First-principles data

ωB97M-V//r2SCAN+rVV10 gives the reaction Hf* + F* + HI(g) → HfI* + HF(g) at a top Hf atom (originally bonded to 6 F) on HfF4 in amorphous form (surface unit cell of 1.39 nm²) (remark: not checked against measurements; one site of one small amorphous model) a reaction energy of ligand uptake of 0.30 eV.
RPBE//r2SCAN+rVV10 gives the reaction ZrI* + F* + HI(g) → ZrI2* + HF(g) at a top Zr atom (originally bonded to 6 F) on (100) crystal plane of beta-phase ZrF4, as a surface (surface unit cell of 1.54 nm²) (remark: not checked against measurements) a reaction energy of ligand uptake of 1.03 eV.
rev-vdW-DF2//r2SCAN+rVV10 predicts that the reaction Al* + F* + Al(CH3)3(g) → Al(CH3)* + AlF(CH3)2(g) at a top Al atom (originally bonded to 5 F) on AlF3 in amorphous form (surface unit cell of 1.39 nm²) (remark: not checked against measurements; one site of one small amorphous model) has a reaction energy of ligand uptake of -0.29 eV.
rev-vdW-DF2//r2SCAN+rVV10 predicts that the reaction Ni* + Hhfac(g) → Ni(hfac)* + H* (on O) at a top Ni atom (originally bonded to 5 O) on clean NiO(100) (surface unit cell of 1.38 nm²) (remark: not checked against measurements) has a reaction energy of ligand uptake of -1.32 eV.
HSE06-D3(BJ)//r2SCAN+rVV10 gives the reaction Al(C2H5)* + F* + Zn(C2H5)2(g) → Al(C2H5)2* + ZnF(C2H5)(g) at a top Al atom (originally bonded to 2 O and 2 F) on amorphous Al2O3 surface with an F coverage of 7.2 nm⁻² (surface unit cell of 1.11 nm²) (remark: not checked against measurements; a state may be metastable; one patch of a glass that a learned potential made; the surface is metastable, as it has a lower form) a reaction energy of ligand uptake of 1.07 eV.
r2SCAN+rVV10 gives the reaction Zr(CH3)2* + F* + CH4(g) → Zr(CH3)3* + HF(g) at a top Zr atom (originally bonded to 6 F) on ZrF4 in amorphous form (surface unit cell of 1.39 nm²) (remark: not checked against measurements; one site of one small amorphous model) a reaction energy of ligand uptake of 2.98 eV.
HSE06-D3(BJ)//r2SCAN+rVV10 gives the reaction Zr* + iPrOH(g) → Zr(OiPr)* + H* (on O) at a top Zr atom (originally bonded to 6 O) on uncovered monoclinic ZrO2 (-111) (surface unit cell of 1.33 nm²) (remark: not checked against measurements) a reaction energy of ligand uptake of -1.84 eV.
r2SCAN+rVV10 predicts that the reaction Zn* + F* + HCl(g) → ZnCl* + HF(g) at a top Zn atom (originally bonded to 4 F and 1 O) on fluorinated hexagonal wurtzite (P6_3mc) ZnO(10-10) with 11.9 F/nm² (surface unit cell of 1.34 nm²) (remark: not checked against measurements; the surface is metastable, as it has a lower form) has a reaction energy of ligand uptake of -0.58 eV.